AlN, substitutional Tc impurity at the Al site (Tc_Al), charge -2, spin 2, about Cs symmetry, nucleus: Al with 4 N at 1.82 to 1.91 Å, 3.01 Å from the atom with the most spin, mean of 2 alike; r²SCAN on HSE06 geometries; ²⁷Al nuclear quadrupole coupling constant (NQCC) -5.54 MHz; Voronoi atomic spin population ρ 0.024 electrons
sapphire (Al₂O₃), interstitial Rh (Rhᵢ), charge 0, spin 1/2, about C1 symmetry, nucleus: Al with 5 O at 1.78 to 2.20 Å and 1 Rh at 2.16 Å, 2.16 Å from the atom with the most spin; DD-PBE0 on HSE06 geometries; ²⁷Al nuclear quadrupole coupling constant (NQCC) -16.0 MHz; Voronoi atomic spin population ρ -0.023 electrons